First-principles data

r²SCAN run on MgN4ScTa2 (P2/m) finished: width of hyperbolic range = 1.08 eV, mean interband ε2 from 800 to 2500 nm = 8.2
r2SCAN+rVV10 run on Fr2PbPoSe (P21/m) finished: formation energy = -0.9 eV/atom
r²SCAN run on Co4La3Ni2 (C2/m) finished: calculated band gap = 0.0 eV
r²SCAN run on SrAlF6 (Fm-3m) finished: interband ε2 (3 eV) = 0.36, interband ε2 (5 eV) = 0.00
r²SCAN run on La5RhZn4 (P4/mmm) finished: reflectance (450 nm) = 58 %, reflectance (550 nm) = 59 %, reflectance (633 nm) = 54 %, reflectance (650 nm) = 55 %
r²SCAN run on Bi2HfP2Zr3 (P3m1) finished: shear modulus = 67.7 GPa, Young's modulus = 170 GPa, Poisson ratio = 0.25, density = 8.87 g/cm³, hydrostatic bulk modulus = 114 GPa, universal anisotropy index = 0.60
r2SCAN+rVV10 run on BaRb2Te4U (P2/m) finished: distance to the next valence band of its spin = 0.34 eV
r²SCAN run on Sc4SeSiTe2 (P2/m) finished: mean Bader basin volume (Sc) = 12.0 Å³, mean Bader basin volume (Si) = 31.5 Å³, mean Bader basin volume (Te) = 37.0 Å³, mean Bader basin volume (Se) = 30.3 Å³